Compound  System  Theory  Remark  log10 of the net rate per site in s⁻¹ at 150 °C, ignoring competing reactions  log10 of the net rate per site in s⁻¹ at 250 °C, ignoring competing reactions  log10 of the net rate per site in s⁻¹ at 350 °C, ignoring competing reactions
non-crystalline SiO2 with 4.1 surface OH groups per square nanometer  reaction O-H* + HfCp(NMe2)3 → O-Hf(C5H5)(NMe2)2* + HNMe2 (HfCp(NMe2)3 = (cyclopentadienyl)tris(dimethylamido)hafnium) at a full inhibitor layer of butylphosphonic acid (bound by BuPO3H2 + OH* → PC4H10O3* + H2O; 3.4 per nm²), less one molecule per cell,, 1.45 nm² periodic slab, gas held at 10 Pa  transition-state theory on HSE06-D3(BJ)//r²SCAN+rVV10  not checked against measurements; a spectator ligand has slipped on or left its metal; one patch of a glass that a learned potential made; the slab has a lower form; with estimated vibrations  -9.1  -8.3  -7.8